DFT results

compound, symmetry, case, functional, remark, result, measured
α-PbO2, Pbcn, "(100) surface, 5.1 Å film", DFT-PBEsol, -, specific surface energy 1.1 J/m2, -
(001) rutile chromium(IV) oxide surface, "P42/mnm, #136", t_film = 7.2 Å, DFT (r2SCAN), doubtful: it includes the strain energy of another functional's geometry, specific surface energy 1.8 J/m2, -
MgZn3O4, I-42m, -, DFT-PBEsol, -, lattice parameter along the a axis 4.559 Å; lattice constant c 9.117 Å, -
(11-20) zinc metagermanate ilmenite surface, -, t_film = 5.0 Å, DFT-PBEsol, -, ⟨dNN⟩ 1.856 Å; separation of the film's two opposite outermost atomic planes 4.217 Å; minimum nearest-neighbour distance 1.790 Å, -
Li2TaNbO6 (lithium tantalum niobium oxide), "R3, #146", -, SCAN, doubtful: it includes the strain energy of another functional's geometry, ΔEf -2.9 eV per atom, -
TiTaSi4 (titanium tantalum silicide), "F222, #22", "(110)-oriented surface, t_film = 6.2 Å", DFT (r2SCAN), -, electron work function 4.2 eV, -
Ag9InSnSb (silver indium tin antimonide), "P4mm, #99", "V_Ag^{0} center (next to 8 Ag and 4 Sb), 24-atom host supercell", DFT-PBE, -, mean radial displacement of the defect's first coordination shell (positive outward) -0.032 Å; largest host-atom relaxation distance 0.057 Å, -
Cu (copper), -, "(311)-oriented surface, t_film = 8.5 Å", DFT (LDA), -, DOS within ~0.2 eV of EF 0.282 states/eV per atom, -
GaAl5N6, P3m1, "neutral Al vacancy (site 1 of 5), 48-atom cell, from the pure elements", DFT-PBEsol, -, energy of formation 9.3 eV, -
Mg2Pb, Fm-3m, "Al substituting for Pb, 25% Al", revTPSS, -, DOS within ~0.4 eV of EF 0.276 states/eV per atom, -
beta-gallium monoselenide, -, "nanosheet, 3-layer", DFT (r2SCAN), -, ionization potential 5.6 eV, GaSe (phase not stated): ionisation energy 5.4 eV
(11-20) Ga2Al3As4Sb surface, "R3m, #160", t_film = 4.1 Å, DFT-PBEsol, -, computed energy band gap 1.6 eV, -
CdZn4S3Te2, R3m, -, PBE+D3(BJ), without LO-TO splitting, maximum zone-center phonon frequency (no LO-TO splitting) 343 cm⁻¹, -
HfPtSi2 (hafnium platinum silicide), "Pmc21, #26", "Si_Pt^{0} center, vs. pure elements, 32 atoms/cell", SCAN, doubtful: it includes the strain energy of another functional's geometry, energy of formation 2.6 eV, -
(100) monoclinic tungsten diphosphide surface, -, t_film = 7.4 Å, rev-vdW-DF2, -, DOS within ~0.2 eV of EF 0.557 states/eV per atom, -
Pt2Si (diplatinum silicide), "I4/mmm, #139", "(100)-oriented surface, t_film = 5.9 Å", SevenNet-l3i5 (machine-learned potential), doubtful, specific surface energy 1.2 J/m2, -